Calculated properties

r2SCAN+rVV10 predicts that CuIrS4Sn (No. 74) has a cell volume per atom of 18.6 Å^3/atom.